Computed values

Calculations on hexagonal Ba4Al5Si3 in #187 with r2SCAN yield a net moment of 0.00 μB per atom.

With r2SCAN, we obtain for orthorhombic SrCaPb in #62 a density of 5.20 g/cm³, an energy above competing phases of -34 meV/atom and a cohesive energy of 3.00 eV/atom.

Calculations on trigonal CaAl2Ge2 in #164 with r2SCAN yield a density of 3.69 g/cm³, an energy above competing phases of -118 meV/atom, a cohesive energy of 3.89 eV/atom and a states at Fermi level of 0.05 per eV per atom.

Calculations on tetragonal TlAgHg2S4 in #82 with r²SCAN+rVV10 yield a net moment of 0.00 μB per atom.